{"formula": "tetragonal Hf5Fe4Zn", "sg": "P4/mmm, tetragonal", "case": "(110) surface plane, thickness t = 6.6 Å", "xc": "PBEsol", "nearest-neighbor distance averaged over all atoms [Å]": 2.617, "film thickness t from the outermost nuclear positions [Å]": 4.466, "shortest interatomic contact [Å]": 2.512}
{"formula": "hexagonal Ta4AuC2As", "sg": "P-6m2, hexagonal", "case": "(11-20) surface plane, thickness t = 6.5 Å", "xc": "r2SCAN", "nearest-neighbor distance averaged over all atoms [Å]": 2.253, "film thickness t from the outermost nuclear positions [Å]": 5.907, "shortest interatomic contact [Å]": 2.076}
{"formula": "orthorhombic KAgF3", "sg": "Pnma, orthorhombic", "case": "(100) surface plane, thickness t = 6.2 Å", "xc": "r2SCAN", "nearest-neighbor distance averaged over all atoms [Å]": 2.161, "film thickness t from the outermost nuclear positions [Å]": 5.014, "shortest interatomic contact [Å]": 2.011}
{"formula": "antiperovskite Sr3GeO", "sg": "Pnma, orthorhombic", "case": "(001) surface plane, thickness t = 10.6 Å", "xc": "PBEsol", "nearest-neighbor distance averaged over all atoms [Å]": 2.616, "film thickness t from the outermost nuclear positions [Å]": 9.636, "shortest interatomic contact [Å]": 2.414}
{"formula": "CoCu2Al8", "sg": "C2/m", "case": "(001) surface, 5.0 Å film", "xc": "r2SCAN", "nearest-neighbor distance averaged over all atoms [Å]": 2.412, "film thickness t from the outermost nuclear positions [Å]": 3.534, "shortest interatomic contact [Å]": 2.332}
{"formula": "hexagonal MgYRh", "sg": "P-62m, hexagonal", "case": "(10-10) surface plane, thickness t = 18.8 Å", "xc": "r2SCAN", "nearest-neighbor distance averaged over all atoms [Å]": 2.762, "film thickness t from the outermost nuclear positions [Å]": 17.51, "shortest interatomic contact [Å]": 2.624}
{"formula": "tetragonal Ru4FeIr4", "sg": "I4/mmm, tetragonal", "case": "(101) surface plane, thickness t = 10.2 Å", "xc": "PBEsol", "nearest-neighbor distance averaged over all atoms [Å]": 2.575, "film thickness t from the outermost nuclear positions [Å]": 8.849, "shortest interatomic contact [Å]": 2.544}
{"formula": "orthorhombic WMo2Ge4Si2", "sg": "Fmm2, orthorhombic", "case": "(100) surface plane, thickness t = 9.2 Å", "xc": "r2SCAN", "nearest-neighbor distance averaged over all atoms [Å]": 2.561, "film thickness t from the outermost nuclear positions [Å]": 7.248, "shortest interatomic contact [Å]": 2.511}
{"formula": "monoclinic ordered PbS0.25Se0.75", "sg": "P2_1/m, monoclinic", "case": "(100) surface plane, thickness t = 8.6 Å", "xc": "HSE06", "nearest-neighbor distance averaged over all atoms [Å]": 2.818, "film thickness t from the outermost nuclear positions [Å]": 6.521, "shortest interatomic contact [Å]": 2.741}
{"formula": "ZrAu", "sg": "P4/mmm", "case": "(101) surface, 9.8 Å film", "xc": "r2SCAN", "nearest-neighbor distance averaged over all atoms [Å]": 2.944, "film thickness t from the outermost nuclear positions [Å]": 7.300, "shortest interatomic contact [Å]": 2.916}
{"formula": "Cd3HgO4", "sg": "Pmn21", "case": "(010) surface, 12.7 Å film", "xc": "r2SCAN", "nearest-neighbor distance averaged over all atoms [Å]": 2.147, "film thickness t from the outermost nuclear positions [Å]": 10.79, "shortest interatomic contact [Å]": 2.084}
{"formula": "rhombohedral Mg4IrRh3", "sg": "R-3m, rhombohedral", "case": "(10-10) surface plane, thickness t = 3.8 Å", "xc": "r2SCAN", "nearest-neighbor distance averaged over all atoms [Å]": 2.532, "film thickness t from the outermost nuclear positions [Å]": 3.596, "shortest interatomic contact [Å]": 2.486}
{"formula": "monoclinic CsCu2Cl2I", "sg": "P2_1/m, monoclinic", "case": "(100) surface plane, thickness t = 21.2 Å", "xc": "HSE06", "nearest-neighbor distance averaged over all atoms [Å]": 2.593, "film thickness t from the outermost nuclear positions [Å]": 20.07, "shortest interatomic contact [Å]": 2.317}
{"formula": "orthorhombic BaRhIn2", "sg": "Cmcm, orthorhombic", "case": "(001) surface plane, thickness t = 16.0 Å", "xc": "r2SCAN", "nearest-neighbor distance averaged over all atoms [Å]": 2.812, "film thickness t from the outermost nuclear positions [Å]": 14.92, "shortest interatomic contact [Å]": 2.683}
{"formula": "FeAl6Si2", "sg": "P-62m", "case": "(10-10) surface, 17.3 Å film", "xc": "r2SCAN", "nearest-neighbor distance averaged over all atoms [Å]": 2.459, "film thickness t from the outermost nuclear positions [Å]": 15.51, "shortest interatomic contact [Å]": 2.364}
{"formula": "rhombohedral NiSnO3", "sg": "R-3, rhombohedral", "case": "(10-11) surface plane, thickness t = 8.6 Å", "xc": "r2SCAN", "nearest-neighbor distance averaged over all atoms [Å]": 1.973, "film thickness t from the outermost nuclear positions [Å]": 8.133, "shortest interatomic contact [Å]": 1.847}
{"formula": "orthorhombic TiNi5", "sg": "Cmmm, orthorhombic", "case": "(010) surface plane, thickness t = 5.3 Å", "xc": "r2SCAN", "nearest-neighbor distance averaged over all atoms [Å]": 2.473, "film thickness t from the outermost nuclear positions [Å]": 3.460, "shortest interatomic contact [Å]": 2.473}
{"formula": "orthorhombic FeSeO4", "sg": "Pmn2_1, orthorhombic", "case": "(100) surface plane, thickness t = 11.9 Å", "xc": "HSE06", "remark": "not the ground state", "nearest-neighbor distance averaged over all atoms [Å]": 1.702, "film thickness t from the outermost nuclear positions [Å]": 11.57, "shortest interatomic contact [Å]": 1.612}
{"formula": "hexagonal SrRh2", "sg": "P6_3/mmc, hexagonal", "case": "(10-10) surface plane, thickness t = 4.7 Å", "xc": "r2SCAN", "nearest-neighbor distance averaged over all atoms [Å]": 2.727, "film thickness t from the outermost nuclear positions [Å]": 3.707, "shortest interatomic contact [Å]": 2.449}
{"formula": "cubic Mn3CoSi", "sg": "P2_13, cubic", "case": "(001) surface plane, thickness t = 9.0 Å", "xc": "PBEsol", "remark": "doubtful: the cells may differ in a second way, such as a distortion that only some of them made, so their differences needn't come from the stated change", "nearest-neighbor distance averaged over all atoms [Å]": 2.273, "film thickness t from the outermost nuclear positions [Å]": 8.286, "shortest interatomic contact [Å]": 2.227}
{"formula": "Fe2CuAl3", "case": "(110) slab, ca. 8 Å thick, outermost copper exchanged for manganese", "xc": "PBEsol", "nearest-neighbor distance averaged over all atoms [Å]": 2.482, "vertical height h between the lowest and highest atoms [Å]": 6.787, "nearest-neighbour distance from a substitution site to the rest of the slab [Å]": 2.582}
{"formula": "HgZn4STe4", "sg": "R3m", "case": "(11-20) surface, 6.4 Å film", "xc": "HSE06", "nearest-neighbor distance averaged over all atoms [Å]": 2.539, "film thickness t from the outermost nuclear positions [Å]": 5.085, "shortest interatomic contact [Å]": 2.274}
{"formula": "rhombohedral Sc4IrCu2In", "sg": "R-3m, rhombohedral", "case": "(11-20) surface plane, thickness t = 9.3 Å", "xc": "r2SCAN", "nearest-neighbor distance averaged over all atoms [Å]": 2.705, "film thickness t from the outermost nuclear positions [Å]": 7.462, "shortest interatomic contact [Å]": 2.601}
{"formula": "Cd4AsSe2I", "sg": "I-42m", "case": "(100) surface, 12.4 Å film", "xc": "HSE06", "nearest-neighbor distance averaged over all atoms [Å]": 2.598, "film thickness t from the outermost nuclear positions [Å]": 10.44, "shortest interatomic contact [Å]": 2.460}